First-principles data

- monoclinic tungsten(VI) oxide (space group P2$_1$/c), +3% (001) biaxial strain: DFT (PBE) (remark: doubtful) CBM effective mass 0.38 mₑ [lab value: unstrained WO3 (P21/c): electron mass 0.9 m_e (298 K, approximate value)]